Computed values

| Compound | Case | Theory | Remark | Passivation reaction energy (negative if exothermic) exchanging atoms with orthorhombic S8 (Fermi level at mid-gap of Si) [eV] | Energy of passivation by H2S with release of H2 (exothermic if negative), Fermi level at mid-gap of silicon [eV] |
|---|---|---|---|---|---|
| Si dangling bond (backed by two O and one Si) with added S near the interface of SiO2 on Si(110) | 1.4 Å from interface 1 on the amorphous SiO2 side | HSE06 | one site in one model; the site was built around H, so may be tight; a lower structure may be missing; the passivant also bonds to other atoms; not checked against measurements | -0.88 | -0.46 |